Computed values

[r2SCAN+rVV10 with HSE06 band edges] Ba2YAlSe5 (P-1, No. 2), nitrogen at the selenium position, site multiplicity 2, Wyckoff letter i, coordinates 0.21, 0.41, 0.93 (remark: further charges may be stable): transition level ε(+1/-1) measured from the VBM = 0.70 eV, transition level ε(+1/-1) measured down from the CBM = 1.83 eV
[r2SCAN+rVV10 with HSE06 band edges] Rb2AgAs3Se6 (P2_1/c, No. 14), praseodymium at the silver position (remark: further charges may be stable; 4f levels left out): transition level ε(+2/0) measured from the VBM = 0.63 eV, transition level ε(+2/0) measured down from the CBM = 1.51 eV
[r2SCAN+rVV10 with HSE06 band edges] alpha-ZrI2, selenium at the iodine position, 2e site at (0.95, 0.25, 0.65), most favorable growth conditions for the defect: defect formation energy at the valence band maximum (q = 0) = 0.68 eV, defect formation energy at the valence band maximum (q = -1) = 1.26 eV
[HSE06] Cu2CdGeSe2S2 (Fmm2, No. 42), nickel at the copper position: transition level ε(+1/0) measured from the VBM = 0.51 eV, transition level ε(+1/0) measured down from the CBM = 0.71 eV
[r2SCAN] VFe4AlSi2(10-11) surface (R-3m, No. 166), half a plane of Al termination above Fe, from the bulk band edges: IP = 4.26 eV
[r2SCAN+rVV10 with HSE06 band edges] zinc-blende InSb, indium on the antimony site, in the growth environment that most promotes this defect (remark: further charges may be stable): defect formation energy at the valence band maximum (q = 0) = 1.43 eV, defect formation energy at the valence band maximum (q = -1) = 1.50 eV, defect formation energy at the valence band maximum (q = -2) = 2.08 eV
[r2SCAN+rVV10 with HSE06 band edges] KNdS2 (R-3m), Co on Nd's site (remark: 4f levels left out): transition level ε(+1/0) measured from the VBM = 0.85 eV, transition level ε(+1/0) measured down from the CBM = 2.28 eV, transition level ε(0/-1) measured from the VBM = 0.98 eV, transition level ε(0/-1) measured down from the CBM = 2.15 eV, transition level ε(-1/-2) measured from the VBM = 2.46 eV, transition level ε(-1/-2) measured down from the CBM = 0.67 eV
[HSE06] BiCr3(BO3)4(10-11) surface (R32, No. 155), O termination above O and B, from the bulk band edges: IP = 7.19 eV